compound & space group & functional & enthalpy of mixing ΔH$_{mix}$ from the Fm$\bar{3}$m end members HfFe$_{2}$Al and ZrFe$_{2}$Al [meV atom⁻¹] & ν$_{VRH}$ & longitudinal acoustic velocity (polycrystalline average) [km s⁻¹] & speed of sound (shear waves, polycrystal) [km s⁻¹] & Debye temperature from elastic constants [K] \\
\hline
HfZr$_{2}$Fe$_{6}$Al$_{3}$ & Immm, orthorhombic & DFT-PBEsol & 0.132 & 0.270 & 6.219 & 3.493 & 488.5 \\